a-InGaZnO4 (cooling rate 270 K/ps), O atom (bonded to 1 In and 2 Ga; 3.75 Å from the defect) at interstitial H (charge -1; as a hydroxyl; nearest metals Zn at 2.5 Å, In at 2.7 Å, Ga at 2.9 Å, In at 3.0 Å and In at 3.0 Å); HSE06 on r2SCAN geometries (remark: such values missed their lab check; a learned potential made the glass; it may ionize in a larger cell; metals trap two of the electrons, and in HSE06 such forms are almost never as stable as charge +1); ¹⁷O QCC (C_Q): 4.84 MHz